Computed values

At the PBEsol level, YScAs2 in R-3m (remark: without LO-TO splitting) shows a highest phonon wavenumber at q = 0 (without LO–TO splitting) of 262 cm-1.
At the HSE06 level, ZrNbAs in I4/mmm (+1.6% biaxial strain in the (001) plane, other dimensions held) (remark: without LO-TO splitting) shows a highest phonon wavenumber at q = 0 (without LO–TO splitting) of 272 cm-1.